Calculated properties

With HSE06 on r²SCAN geometries, we obtain for In substituting for Zn at the Se core of a 30° Shockley partial in ZnSe in F-43m (1/6⟨112⟩ Burgers vector, ⟨110⟩ line direction, (111) glide plane, lowest-energy core among those tried, defects 16.0 Å apart along the line) (remark: not checked against measurements) a stable q (core site, E_F − E_V = E_g/2) of 1 e and a thermodynamically stable defect charge state in bulk, midgap Fermi level of 1 e.
Calculations on interstitial hydrogen near the interface of amorphous SiO2 on (-201) β-Ga2O3 (d = 1.5 Å from interface 2 into a-SiO2, bonding: 1 O (q = +1), 1 Ga (q = -1)) with DFT-HSE06 (remark: one site in one model; a metastable level; the H stays a proton, with its electrons on the stack's own atoms; this method missed its lab check) yield a defect transition energy (0/-1) measured upward from the top of the β-Ga2O3 valence band of 2.90 eV, a transition level below conduction band of β-Ga2O3 (0/-1) of 1.29 eV, a Fermi level above the amorphous SiO2 VBM at which charge states 0 and -1 have equal formation energy of 3.30 eV and a separation between the amorphous SiO2 conduction-band edge and the 0/-1 trap level, E_C − E_t of 4.17 eV.
Calculations on the N–vacancy complex (N_i–V_Ti) in TiSi2 in Cmcm with LAK + defect scattering theory (remark: not checked against measurements) yield a Tr(Δρ_0)/(3c) (c → 0) of 86.0 μΩ cm per at.%.
Calculations on interstitial Si near the interface of HfO2/SiO2 on Si(001) (1.7 Å into the amorphous SiO2 from interface 2, the first interface of SiO2 with HfO2, bonded to 2 O at charge +2, bonded to 3 O + 1 Si at charge 0, Fermi level at the VBM of Si, against Si) with DFT-HSE06 (remark: one site in one model; includes a wider rearrangement of the stack; not converged with the cell's size; not checked against measurements) yield a defect formation energy in charge state +2 of 0.05 eV and a defect formation energy in charge state +1 of 1.27 eV.
With r²SCAN+rVV10 on r²SCAN geometries, we obtain for Cr_i in amorphous Si3N4 (charge +1, Fermi level at the gap centre, ⟨lowest-energy site⟩ averaged over the simulation cells) (remark: not checked against measurements; a learned potential made the glass; the guest binds to a flaw of the glass in some cells; the glass settled further in some cells) a solution energy with respect to elemental bulk Cr of 0.92 eV and a solution energy relative to a free chromium atom of -2.83 eV.
With DFT-HSE06, we obtain for the Li–O complex (Li_Ga–O_N) in GaN (charge +1, spin 1, about C1 symmetry, nucleus: Ga with 4 N at 1.93 to 1.95 Å, 1.95 Å from the atom with the most spin, the 2nd highest in isotropic coupling's size of 3 such) (remark: the isotropic part lacks core polarization) a ⁶⁹Ga principal hyperfine coupling constant (smallest in magnitude) of -49.7 MHz, an intermediate-magnitude principal value of the ⁶⁹Ga hyperfine tensor of -51.5 MHz and a ⁶⁹Ga principal hyperfine coupling constant (largest in magnitude) of -52.7 MHz.
With rev-vdW-DF2, we obtain for the band of the bend of CH bonded to two C and Ru (mixed with the C-C stretch of CH bonded to two C and Ru; the 3rd highest in wavenumber of 6 such; 2 modes per cell) at the reacting site after the step RuCp2 → Ru(C5H5)* + C5H5* on clean (110) surface of molybdenum (1.1 nm² supercell) (remark: not checked against measurements; the product may have lower forms) an infrared intensity per cell for polarization perpendicular to the surface of 0.2 km/mol.
Calculations on an ordered monolayer of the amine C10H6F17N (R-NH2 → RNH2*, R = 1H,1H,2H,2H-perfluorodecyl) on (111) face of bare gold (1-molecule cell, 2.75 molecules/nm²) with rev-vdW-DF2 (remark: this kind of calculation missed its lab check; such tilts were far too large; without the herringbone reconstruction) yield a chain tilt angle from the surface normal of 51 deg.
Calculations on the Li–Li complex (Li_Ga–Li_Ga) in β-Ga2O3 in C2/m (net charge -1, electron spin 1/2, host Ga sites with 4 bonds to O averaging 1.84 Å and 4 averaging 1.84 Å, symmetry close to C2) with r²SCAN on HSE06 geometries yield an integrated spin density summed over all Ga sites of -0.02 electrons, an integrated spin density summed over all Li sites of -0.01 electrons and an integrated spin density summed over all O sites of 1.02 electrons.
Calculations on Cl⁻ coordination to aqueous [SnCl2(H2O)] forming [SnCl3]⁻ with loss of H2O with r²SCAN-D4/SMD//B3LYP-D4 with no outer waters (remark: the same calculation in ωB97M-V/SMD missed its lab check; the method's mean absolute error on like measurements is 10.1 log units) yield a binding constant expressed as log10 K at 25 °C of 9.6.
Calculations on gaseous FCN (name: cyanogen fluoride) with G0W0@ωB97X-D3(BJ)//ωB97X-D3(BJ) yield a binding energy of occupied level 1, counted from the highest, with levels of like energy grouped of 13.6 eV, a binding energy of occupied level 2, counted from the highest, with levels of like energy grouped of 14.6 eV and a binding energy of occupied level 3, counted from the highest, with levels of like energy grouped of 19.8 eV.
Calculations on the band of the antisymmetric Si-N stretch of NH bonded to two Si (mixed with the bend of OH bonded to Si; one mode per cell) at the reacting site after the step O-H* + HfCl4 → O-HfCl3* + HCl on β-Si3N4(0001) surface terminated with 6.0 OH and 6.0 NH per nm² (1.5 nm² supercell) with HSE06-D3(BJ) (remark: not checked against measurements; the product may have lower forms) yield an infrared intensity per cell for polarization perpendicular to the surface of 5.2 km/mol.
Calculations on B substituting for the C atom at a dangling-bond site (three Si back bonds) near the interface between SiO2 and the polar faces of 4H-SiC (depth 1.0 Å in the 4H-SiC, SiO2 on C-face (000-1), interface 2) with DFT-HSE06 (remark: one site in one model; this method missed its lab check) yield a +1/0 CTL referenced to the 4H-SiC VBM of 0.07 eV and a 0/-1 CTL referenced to the 4H-SiC VBM of 2.22 eV.
Calculations on an O vacancy with added 2 H near the interface of amorphous Al2O3 on SnO(001) (2.7 Å from interface 1 on the SnO side) with HISS (remark: one site in one model; the passivant doesn't stay bonded at the defect; includes a wider rearrangement of the stack; the same calculation in HSE06 missed its lab check) yield an E(+3/+2) − E_V, with E_V of SnO of 0.29 eV.
Calculations on a short-circuited Mo(110)/HfO2(001)/Mo(110) capacitor with a polar Pca2_1 film (8 cation planes thick, bcc Mo strained to fit the film, abrupt single-domain model, polarization counted from cubic fluorite, with 1 O removed for each outermost cation at its top interface, polarized toward the top interface, at the interface that the polarization points toward) with r²SCAN+rVV10 (remark: not checked against measurements; the film reconstructed here) yield an areal number density of film Hf to electrode Mo contacts of 35.7 per nm², a shortest Hf(film)–Mo(electrode) distance of 2.67 angstrom and an average Hf(film)–Mo(electrode) contact distance of 3.25 angstrom.
Calculations on one Kr atom in MgAl2O4 (amorphous) (lowest-energy site in one cell, centered 2.12 Å from the nearest atom of the pristine glass, shortest contact Kr–O 2.61 Å) with rev-vdW-DF2 on r²SCAN+rVV10 geometries (remark: not checked against measurements; a learned potential made the glass; bonds of the glass change) yield a gas insertion energy E_ins (w.r.t. the free gas, negative for binding) of 2.29 eV.
With optB88-vdW//rev-vdW-DF2, we obtain for the reaction H2O2* → OOH* + H* on Ir(111) precovered with 2.9 CH2CHCH2 per nm² (1.03 nm² cell) (remark: the same calculation in rev-vdW-DF2 missed its lab check on clean surfaces' barriers; an adsorbed state may be short-lived) a reverse barrier referenced to the products adsorbed separately of 0.74 eV.
Calculations on an O atom (bonded to 3 Ga at 1.81 to 2.10 Å) in amorphous oxide of Ga and Zn in the atomic ratio 5:1 (non-defective cell, melt-quench realization 3) with r²SCAN with semicore states (remark: such values missed their lab check; a learned potential made the glass) yield a ¹⁷O QCC (C_Q) of 5.13 MHz.
Calculations on the O atom (of those within 4 Å) whose 1s level changes most at an O vacancy holding one H (charge -1; with two electrons trapped on metals) in amorphous oxide of In and Ga in the atomic ratio 1:2 with HSE06 ΔSCF on r²SCAN geometries (remark: not checked against measurements; a learned potential made the glass; some sites may ionize in a larger cell; some sites aren't minima in HSE06; some sites include a lasting rearrangement of the glass; most sites are probably less stable than at charge +1) yield an O 1s binding energy shift scatter (1σ, 25 sites) of 0.59 eV.
With transition-state theory with Eckart tunneling on PBE0-D3(BJ)//ωB97X-D3(BJ), we obtain for the gas-phase reaction SiH2Cl2 + PH3 → PH2SiH2Cl + HCl (remark: the same calculation in ωB97M-V missed its lab check on rates) a base-10 logarithm of the limiting high-pressure rate constant k_∞ in cm³ molecule⁻¹ s⁻¹ at 100 °C of -30.7, a base-10 logarithm of the limiting high-pressure rate constant k_∞ in cm³ molecule⁻¹ s⁻¹ at 200 °C of -26.9, a base-10 logarithm of the limiting high-pressure rate constant k_∞ in cm³ molecule⁻¹ s⁻¹ at 300 °C of -24.4 and a base-10 logarithm of the limiting high-pressure rate constant k_∞ in cm³ molecule⁻¹ s⁻¹ at 400 °C of -22.6.
With harmonic transition-state theory on rev-vdW-DF2, we obtain for the reaction Al(N(CH3)2)Cl* → Al(N(CH3)2)* + Cl* on Al/Cu-terminated θ-CuAl2(101) (remark: this method missed its lab check on barriers) a log₁₀ of the forward rate constant k_f (s⁻¹) at 200 °C of 4.7, a log₁₀ of the forward rate constant k_f (s⁻¹) at 300 °C of 6.2, a log₁₀ of the forward rate constant k_f (s⁻¹) at 400 °C of 7.1 and a log₁₀(k_−1/s⁻¹), reverse step, per site with θ = 1 for each reacting adsorbate, T = 300 °C of 8.2.
With HSE06 on r²SCAN geometries, we obtain for an O atom (neighbours Zn at 1.91 Å (which has 4 O), Zn at 1.96 Å (4 O), In at 2.03 Å (2 O); 3.4 Å from the defect) at an O vacancy holding one H (charge 0; as H on metal; the missing O was bonded to 1 In and 2 Zn; nearest metals Zn at 1.8 Å, Zn at 1.9 Å, In at 2.5 Å, Zn at 2.8 Å and In at 3.0 Å) in amorphous 1:1:4 indium-gallium-zinc oxide (remark: not checked against measurements; a learned potential made the glass; this form is never the stable one in HSE06) an isotropic ¹⁷O hyperfine constant a_iso of -37.3 MHz, a ¹⁷O HFC tensor principal value of least magnitude of -17.2 MHz, a ¹⁷O hyperfine principal value (intermediate in magnitude) of -17.6 MHz and a ¹⁷O HFC tensor principal value of greatest magnitude of -76.9 MHz.
Calculations on Sn_i in amorphous Hf41Si11N48 (seeded in the largest open-volume sites and relaxed, site-averaged) with DFT-r2SCAN (remark: a learned potential made the glass) yield a Bader charge of Sn at rest of -0.28 e, a QTAIM atomic volume of Sn at the equilibrium position of 25.4 Å³, an atomic magnetic moment of Sn at a local energy minimum of 0 Bohr magnetons and a nearest-neighbour distance from Sn at its equilibrium position of 2.36 angstrom.
With DFT-HSE06, we obtain for the Au–Sn complex (Au_Si–Sn_Si) in Si (charge 0, spin 1/2, about Cs symmetry, nucleus: Si with 4 Si at 2.36 to 2.37 Å, 3.82 Å from the atom with the most spin, mean of 2 alike) a N↑ − N↓ in the atom's Voronoi cell of 0.019 electrons, a PAW-sphere s spin population of the atom of 0.002 electrons and a PAW-sphere p spin population of the atom of 0.007 electrons.